First-principles data

DFT-PBE run on HfTiSi2 [Pmn21] finished: N(E) within ~0.2 eV of EF = 0.274 states/eV per atom
DFT-PBE run on tetragonal rutile vanadium dioxide finished: N(E) within ~0.2 eV of EF = 0.511 states/eV per atom, spin polarization P close to the Fermi level = 96.65 %, maximum spin magnetic moment on a single atom = 1.051 μ_B